{"compound": "Ta₂HfMgO₈", "space_group": "C2", "system": "-0.5% uniaxial strain parallel to [001]", "method": "SevenNet-l3i5 (machine-learned potential)", "energy relative to the unstrained cell [meV/atom]": 0.237, "uniaxial stress, positive in tension [GPa]": -1.340}